GGA-PBEsol gives tetragonal Co5Cr in P4/mmm, #123 a transverse speed of sound in a polycrystal of 3.644 km/s and an elastic Debye temperature of 553.0 K.
M11 gives hexagonal CdMg2O3 in P-6m2, #187 (in the Mg2ZnO3 lattice) a theoretical smallest direct gap of 8.505 eV.
PET-OMAD-S (machine-learned potential) gives monoclinic Ga2SSe2 in Cm, #8 (remark: without LO-TO splitting) a top optical phonon of 320 cm⁻¹.
DFT-LDA predicts that BaSrC4 in P-1 has a theoretical band gap of 1.9 eV.